Task: estimate the PET-OMAD-S (machine-learned potential) result for Sc2HfInC (P4/mmm).
Answer: c44 76.03 GPa, Poisson's ratio (Voigt–Reuss–Hill average) 0.198, longitudinal sound velocity v_l (polycrystalline) 5.569 km s⁻¹, isotropic aggregate V_S 3.417 km s⁻¹ and elastic Debye temperature θ_D 428.2 K

Q: What does r2SCAN meta-GGA give for Sc3GaO6 (Cmc21) (at 12 GPa)?
A: The a-axis length is 8.119 Å, the b-axis lattice constant is 10.17 Å, the c-axis lattice parameter is 5.036 Å, the calculated density is 4.803 g/cm³, the average nearest-neighbour interatomic distance is 1.923 Å and the mean distance d_avg of the 7 nearest atoms from the Sc site is 2.151 Å.

Q: What does r²SCAN+D3(BJ) give for BaO3 (Aea2) (at 5 GPa)?
A: The volume is 15.3 Å3/atom.

Task: estimate the r²SCAN+D4 result for the lanthanum bismuth aluminum oxide LaBiAl₂O₆ (#146) (+3% biaxial strain parallel to (0001)).
Answer: static k value 69.6

Task: estimate the EAM (force field) result for CoNi₅ intermetallic (#187).
Answer: bulk modulus B 163 GPa

Task: estimate the rVV10 result for Tl₃TeI (#12).
Answer: hole eff. mass (directional harmonic avg.) 0.634 m0, isotropic shear modulus μ (Hill approximation) 5.55 GPa, polycrystalline Young's modulus (Hill) 15.27 GPa, Poisson's ratio (Voigt–Reuss–Hill average) 0.376 and longitudinal sound velocity v_l (polycrystalline) 1.942 km s⁻¹

Task: estimate the DFT (PBEsol) result for ordered Mg₀.₅Cd₀.₅PtO₃ (#146) (remark: doubtful).
Answer: average ε_∞ 11.00 and polarization-averaged long-wavelength refractive index 3.316

Task: estimate the HSE06 hybrid DFT result for the tantalum tungsten molybdenum nitride Ta₂W₂MoN₅ (#156) (+2.4% uniaxial deformation along [0001], cell otherwise fixed).
Answer: electronic density of states near the Fermi level (within about 0.2 eV) 0.370 states/eV per atom, elastic strain energy 13.11 meV/atom and uniaxial stress σ (positive in tension) 16.40 GPa

Task: estimate the r²SCAN+D3(BJ) result for the hafnium platinum sulfide HfPtS₄ (#164) (+2% equibiaxial strain in (0001), other strain components zero).
Answer: softest optical mode frequency at q = 0 (negative if unstable) 24.64 cm^-1

Q: What does SCAN give for tungsten diarsenide (#12) (+1% biaxial strain parallel to (001))?
A: The electronic density of states near the Fermi level (within about 0.2 eV) is 0.374 states/eV per atom.

Task: estimate the HISS result for CoPd₂Al₃ intermetallic (#123) (remark: doubtful: it relaxed to a cell whose proportions differ from the given one's by over 8%).
Answer: magnetic moment per atom 0.27 μB per atom

Task: estimate the optPBE-vdW result for the calcium gold silicide CaAu₂Si₂ (#139).
Answer: electronic density of states near the Fermi level (within about 0.2 eV) 0.292 states/eV per atom

Q: What does DFT (PBEsol) give for ZrNbAl₆ intermetallic (#65)?
A: The electronic density of states near the Fermi level (within about 0.2 eV) is 0.272 states/eV per atom, the isotropic shear modulus μ (Hill approximation) is 100.2 GPa, the polycrystalline Young's modulus (Hill) is 235.3 GPa, the Poisson's ratio (Voigt–Reuss–Hill average) is 0.174, the longitudinal sound velocity v_l (polycrystalline) is 7.621 km s⁻¹ and the isotropic aggregate V_S is 4.787 km s⁻¹.

Task: estimate the HSE06 hybrid DFT result for VGeO4 (I-4) (-3% uniaxial strain along [001], other dimensions held).
Answer: calculated band gap 2.71 eV

Q: What does HSE06 hybrid DFT give for GaNiFe₂ inverse Heusler alloy (lattice parameters set to Fe₂NiSi values)?
A: The calculated band gap is 0.00 eV.

Q: What does DFT (PBEsol) give for the yttrium cobalt germanide YCo₂Ge₂ (#139) (+3% equibiaxial strain in (001), other strain components zero)?
A: The calculated band gap is 0.00 eV.

Task: estimate the DFT (PBEsol) result for the lithium gold chloride LiAuCl₂ (#122) (lattice parameters set to LiAgCl₂ values) (remark: without LO-TO splitting).
Answer: maximum zone-center phonon frequency (no LO-TO splitting) 343 cm^-1

Task: estimate the rVV10 result for ordered Sn₀.₇₅Ge₀.₂₅S₁.₅Se₀.₅ (#156) (remark: without LO-TO splitting).
Answer: maximum zone-center phonon frequency (no LO-TO splitting) 330 cm^-1

Task: estimate the r²SCAN+D3(BJ)-ATM result for SrAgAsO4 (Cmcm).
Answer: volume 15.0 Å3/atom

Q: What does r²SCAN+rVV10 give for h-boron nitride (#194) (under uniaxial strain of +2.4% in the [11̄00] direction)?
A: The elastic strain energy is 13.36 meV/atom and the uniaxial stress σ (positive in tension) is 20.47 GPa.

Q: What does r2SCAN meta-GGA give for Ru₂CaGeAs (#107)?
A: The electronic density of states near the Fermi level (within about 0.4 eV) is 0.456 states/eV per atom.

Task: estimate the DFT-LDA result for PdSbAs (#31) (+1.6% equibiaxial strain in (001), other strain components zero).
Answer: calculated band gap 0.00 eV

Task: estimate the HSE06+BSE result for zincblende beryllium sulfide.
Answer: E_opt (first bright exciton) 6.361 eV and RI at 589 nm (incl. excitons) 2.501

Q: What does DFT (PBEsol) give for Y3Ga2InN6 (C2/m)?
A: The enthalpy of formation is -0.83 eV/atom.